Simulation summary

Crystal, Space group, Case, Theory, Result, experiment
fluorite CdF2, -, -, rSCAN, theoretical energy band gap 3.59 eV, band gap 8.0 eV (approximate value)
WZ AlAs, -, [0001] axis strained uniaxially by -2.4%, SG4, theoretical energy band gap 1.37 eV, unstrained AlAs (F-43m): band gap 2.16 eV (approximate)
tetragonal Al2ZnSe4, "I-42m, #121", biaxially strained by -2% in the (110) plane, hybrid DFT (HSE06), lattice strain perpendicular to the (110) planes 0.788 %, -
monoclinic Sc2AsTe, "C2/m, #12", -, DFT (r2SCAN), cell length a 6.896 Å; b-axis length 3.983 Å; c-axis length 7.065 Å; D_calc 5.293 g cm⁻³; ⟨d_NN⟩ 2.777 Å; mean Te–neighbor distance (6 nearest neighbors) 2.991 Å, -